Within r2SCAN + a Boltzmann size-effect model, A15 AlMo3 (space group Pm-3n) ((111) top surface, current in that plane and perpendicular to [10-1], single crystal with fully diffuse surfaces) (remark: not checked against measurements; its bulk resistivity comes from a calculation that missed its lab check) is found to have a square-wire resistivity at 295 K (5 nm wide) of 47.3 μΩ cm, a square-wire resistivity at 295 K (10 nm wide) of 33.8 μΩ cm and a square-wire resistivity at 295 K (20 nm wide) of 27.1 μΩ cm.
Within HSE06-D3(BJ)//r2SCAN+rVV10, the reaction O-H* + RuO4 → O-RuO3(OH)* on hydroxyl-covered wurtzite ZnO(0001) (bridging OH coverage 5.6 nm⁻²) (1.08 nm² cell) (remark: r2SCAN+rVV10 missed its lab check on barriers; a higher saddle may lie on the way; includes a rearrangement of the surface; its electronic state is in doubt; the path was followed in a higher electronic state; the polar slab has an unscreened field) is found to have an activation barrier (from the adsorbed state) of 0.51 eV.
Within transition-state theory on optB88-vdW//r2SCAN+rVV10 (no better than guessing on published processes), the initial uptake of MoCl5 after the inhibitor (dimethylamino)trimethylsilane (100 Pa; a full layer wherever it stays) on bare ruthenium(0001) versus amorphous SiO2, OH coverage 4.1 nm⁻² (precursor at 10 Pa) (remark: r2SCAN+rVV10 missed its lab check on sticking probabilities; first steps on ideal surfaces, not a film's selectivity; one patch of a glass that a learned potential made; the slab has a lower form; this approach missed its lab check on selectivity; uptake on Ru(0001) may be too high) is found to have a log10 of the uptake rate on Ru(0001) over that on SiO2 (250 °C) of 13.7.
Within harmonic transition-state theory on RPBE//rev-vdW-DF2, *CH2CHCH → *CHCHCH + *H on t-WSi2(112) (tetragonal phase, Si-terminated) is found to have a log10 of the forward rate constant in s⁻¹ (200 °C) of -1.8, a log10 of the forward rate constant in s⁻¹ (300 °C) of 0.9, a log10 of the forward rate constant in s⁻¹ (400 °C) of 2.7 and a log10 of the backward rate constant in s⁻¹ (300 °C, per site at unit coverages) of 0.5.
Within CCSD(T)//PBE0-D3(BJ), the gas-phase reaction Pt(CO)3(py) → Pt(CO)2(py) + CO (py: pyridine) (remark: not checked against measurements) is found to have a bond dissociation enthalpy at 298 K of 48.8 kJ/mol.
the gas-phase reaction NbCl5 + NH3 → NbCl4(NH2) + HCl was studied in transition-state theory on ωB97M(2)//PBE0-D3(BJ) (remark: not checked against measurements; the barrier from the reactants' complex may be much higher), where its log10 of the rate per molecule in s⁻¹ under 100 Pa of the co-reactant (200 °C) equals -0.9, its log10 of the rate per molecule in s⁻¹ under 100 Pa of the co-reactant (300 °C) equals -0.2 and its log10 of the rate per molecule in s⁻¹ under 100 Pa of the co-reactant (400 °C) equals 0.2.
Within RPBE//rev-vdW-DF2, N-adatom-covered hexagonal MoSi2(10-11) (Si-terminated) (1.07 nm² cell) (remark: not checked against measurements; the surface itself rearranges; lies above a mixture of thinner and denser layers in rev-vdW-DF2) is found to have a mean formation energy per adsorbate (5.6 per nm², against N2(g)) of -0.19 eV, a mean formation energy per adsorbate (7.5 per nm², against N2(g)) of -0.27 eV, a mean formation energy per adsorbate (9.4 per nm², against N2(g)) of -0.43 eV, a mean formation energy per adsorbate (11.2 per nm², against N2(g)) of -0.46 eV and a mean formation energy per adsorbate (13.1 per nm², against N2(g)) of -0.49 eV.
A hydrogen interstitial defect complexed with a fluorine interstitial defect in alpha-quartz SiO2 (space group P3_221) (in its lowest form at each charge) was studied in DD-r2SCAN (remark: the supercell may bias an open shell's anisotropy; not checked against measurements), where its slope of the formation energy with tensile biaxial strain in the (001) plane (charge +1, Fermi level at the valence band top) equals 17 meV/%, its slope of the formation energy with tensile strain under uniaxial stress along [100] (charge +1, Fermi level at the valence band top, minimum over orientations) equals -16 meV/% and its slope of the formation energy with tensile strain under uniaxial stress along [100] (charge +1, Fermi level at the valence band top, maximum over orientations) equals 22 meV/%.
adsorbed HCN on the Al-terminated γ-TiAl(110) surface was studied in r2SCAN+rVV10//rev-vdW-DF2 (remark: the same calculation in rev-vdW-DF2 missed its lab check; the slab's lower magnetic state isn't used), where its adsorption energy (negative if bound) equals -2.63 eV and its formation energy (against CH4(g), NH3(g) and H2(g)) equals 0.96 eV.
Within r²SCAN, Pd2Ta (space group Immm) (remark: not checked against measurements) is found to have a ballistic conductance per area (across the (001) plane) of 0.496 ×10¹⁵ S/m², a ballistic conductance per area (across the (100) plane) of 0.921 ×10¹⁵ S/m², a ballistic conductance per area (across the (010) plane) of 0.892 ×10¹⁵ S/m², a ballistic conductance per area (across the (110) plane) of 0.905 ×10¹⁵ S/m², a ballistic conductance per area (across the (101) plane) of 0.906 ×10¹⁵ S/m² and a ballistic conductance per area (across the (011) plane) of 0.839 ×10¹⁵ S/m².
the gas-phase reaction CF2 → CF + F was studied in a collision-limit estimate on PBE0-D3(BJ) (remark: not checked against measurements), where its log10 of an upper bound on the high-pressure rate constant in s⁻¹ (200 °C) equals -39.3, its log10 of an upper bound on the high-pressure rate constant in s⁻¹ (300 °C) equals -29.5 and its log10 of an upper bound on the high-pressure rate constant in s⁻¹ (400 °C) equals -22.6.
the gas-phase dissociation SiMe2(OSiMe3)2 → (CH3)3SiOSi(CH3)2OSi(CH2)(CH3)2 + H (parent molecule: octamethyltrisiloxane) was studied in B2GP-PLYP-D3(BJ)//ωB97X-D3(BJ) (remark: not checked against measurements), where its bond dissociation energy at 0 K equals 4.22 eV.
the reaction CH3C(CH2)CH2* → CH3C(CH)CH2* + H* on N-terminated ε-TaN(10-11) was studied in r2SCAN+rVV10//rev-vdW-DF2 (remark: the same calculation in rev-vdW-DF2 missed its lab check), where its activation barrier from the adsorbed reactant equals 0.86 eV.
Within a collision-limit estimate on ωB97M(2)//PBE0-D3(BJ) with Lindemann falloff, the gas-phase reaction Al(N(CH3)2)Cl2 → AlCl2 + N(CH3)2 (remark: not checked against measurements) is found to have a log10 of an upper bound on the rate constant in s⁻¹ (300 °C, in 100 Pa of N2) of -16.2.
gaseous NbF2Cl2 (name: dichlorodifluoroniobium) was studied in ωB97M-V//ωB97X-D3(BJ) (remark: not checked against measurements; a ground state's spin is unsure), where its adiabatic electron affinity equals 2.00 eV and its anion vertical detachment energy equals 2.60 eV.
surface fragment Al(Me-amd)Cl2 on the Al/Rh-terminated (110) face of RhAl (Me-amd: N,N'-dimethylacetamidinate) was studied in rev-vdW-DF2, where its zero-point energy change on adsorption equals 0.04 eV, its net Bader charge on the adsorbate equals -0.24 e, its work function change on adsorption (one adsorbate per 1.01 nm²) equals -0.59 eV and its highest harmonic wavenumber of the adsorbate equals 3069 cm-1.
Within GGA-PBEsol, the band of the Hf-N stretch of N bonded to two C and Hf (mixed with the torsion of CH3 bonded to N; one mode per cell) at the reacting site after the step N-H* + HfCp(NMe2)3 → N-Hf(C5H5)(NMe2)2* + HNMe2 on (0001)-oriented β-Si3N4 with 6.0 NH2 and 6.0 NH surface species per nm² (1.5 nm² cell) (remark: not checked against measurements; the product may have lower forms; less sure, as it couples to atoms that were held) is found to have an infrared intensity (per cell, field normal to the surface) of 0.8 km/mol.
The (10-11) face of Pd2Si (space group P-62m) (outer planes as cut: Pd/Pd/Pd/Pd at depths of 0.0/0.5/0.8/1.1 Å) was studied in rev-vdW-DF2 (remark: not checked against measurements), where its surface energy (at mid-range chemical potentials) equals 2.15 J/m², its surface energy (Si-poor limit) equals 1.86 J/m² and its surface energy (Si-rich limit) equals 2.45 J/m².
Within HSE06 on r2SCAN geometries, an O atom (bonded to 2 In and 1 Ga; 3.27 Å from the defect) at interstitial H (charge -1; as H on metal; nearest metals Zn at 1.7 Å, Zn at 1.8 Å, Ga at 3.3 Å, In at 3.5 Å and In at 3.6 Å) in amorphous InGaZnO4 of low density (5.24 g/cm³) (remark: such values missed their lab check; a learned potential made the glass; usually not the lowest form at this charge; includes a lasting rearrangement of the glass) is found to have a quadrupole coupling C_Q of ¹⁷O of 6.04 MHz.
Within HISS, V_O in a-In-Ga-Zn-O (In:Ga:Zn = 1:4:1) (Fermi level at the conduction band minimum, against ½O2) (remark: a learned potential made the glass; not checked against measurements) is found to have a standard deviation over samples of the lowest formation energy plus long-range migration barrier (charge +2) of 0.36 eV.
A C atom (in C2H2; bonded to H and C, and to O of the surface) of reacted C2H2 (turned into C2H3O (with OH from the slab, on Al)) on amorphous Al2O3 with 7.2 OH groups/nm² (coverage 0.90 per nm²) was studied in HSE06 ΔSCF on r2SCAN+rVV10 geometries (remark: one small patch, and a learned potential made the glass; the surface is metastable, as it has a lower form; other products may be lower), where its core-level C 1s binding energy (from the vacuum level of the adsorbate-free surface, calibrated to one measured line) equals 291.05 eV.
The reaction SiH2Cl2(g) → SiH2Cl* + Cl* (dissociative adsorption; SiH2Cl goes to the N atom and Cl to the Ga atom) at two bonded surface atoms (bare Ga and bare N) on clean GaN(10-10) surface (1.32 nm² cell) was studied in ωB97M-V//r2SCAN+rVV10 (remark: not checked against measurements), where its reaction energy (from the separated reactants to the product) equals -3.08 eV.
The etch step NF3(g) → 3 F (each on 3 Ti) + N (on 3 Ti) (NF3 breaking its N-F bond) on bare Ti(0001) (1.19 nm² cell) was studied in transition-state theory on RPBE//r2SCAN+rVV10 (remark: not checked against measurements; its electronic state is in doubt; r2SCAN+rVV10's magnetism here may be an artefact), where its log10 of the rate of crossing the barrier in s⁻¹ (from the gas at 1 Torr, per free site, 600 °C) equals 2.1.
Within ωB97M-V//ωB97X-D3(BJ), the breakup of the free negative ion WCl3Br2⁻ into WCl2Br2 and Cl⁻ fragments (remark: not checked against measurements) is found to have a dissociation energy at 0 K of 2.71 eV.
CCHCCHO adsorbed on the Ru (10-11) facet was studied in r2SCAN+rVV10//rev-vdW-DF2 (remark: the same calculation in rev-vdW-DF2 missed its lab check), where its formation energy (against CH4(g), H2O(g) and H2(g)) equals 4.05 eV.
the gas-phase reaction SeH(SMe) → Se + MeSH was studied in PBE0-D3(BJ) (remark: not checked against measurements; the saddle lies below the separated products; the products need a change of spin), where its activation enthalpy at 298 K (one step) equals 135.9 kJ/mol and its activation entropy at 298 K and 1 bar (one step) equals -4 J/(mol K).
Within HSE06, the phosphorus self-interstitial in GaP (charge 0, spin 1/2, about Cs symmetry, nucleus: Ga with 4 P at 2.33 to 2.41 Å, 2.78 Å from the atom with the most spin, mean of 2 alike) (remark: the isotropic part lacks core polarization) is found to have an isotropic ⁶⁹Ga hyperfine coupling a of 12.8 MHz and an axial ⁶⁹Ga hyperfine coupling b (A∥ = a + 2b) of -2.98 MHz.
Within RPBE, MeSH adsorbed on bare Ir(111) (coverage 0.98 per nm², intact) (remark: the same calculation in r2SCAN+rVV10 missed its lab check) is found to have an adsorption energy (negative if bound) of -0.68 eV.
the reaction SiHI* → SiI* + H* on Si-terminated C54-TiSi2(111) was studied in r2SCAN+rVV10//rev-vdW-DF2 (remark: not checked against measurements), where its reaction energy (each species adsorbed separately) equals 0.07 eV.
Ta diffusion in bulk fcc Cu was studied in RPBE (remark: the same calculation in r2SCAN missed its lab check), where its activation energy including any defect formation equals 1.76 eV.
the reaction of adsorbed NH3 with adsorbed O to produce adsorbed NH2 and OH on the Mo/N-terminated (001) surface of β-Mo2N was studied in optB88-vdW//rev-vdW-DF2 (remark: the same calculation in rev-vdW-DF2 missed its lab check; the program warned about an electronic state; a lower minimum lies just before the saddle), where its activation barrier from the separately adsorbed reactants equals 0.22 eV.
A surface Si atom (bonded to 4 Ni and Si, and to O of the adsorbate; 0.1 Å above the adsorbate-free surface's top heavy atom; one of 2 alike) beside reacted O2 (split into 2 × O (on Si)) on bare (010) surface of NiSi (space group Pnma, b < a and b < c) (coverage 0.89 per nm²) was studied in PBEsol ΔSCF on r2SCAN+rVV10 geometries (remark: its lab check passed, but had no case like this; the thin slab distorts; the surface is metastable, as it has a lower form; other products may be lower), where its core-level Si 2p3/2 binding energy (from the Fermi level, calibrated to one measured line) equals 99.99 eV and its core-level Si 2p3/2 binding-energy shift (relative to the substrate's own line) equals 0.23 eV.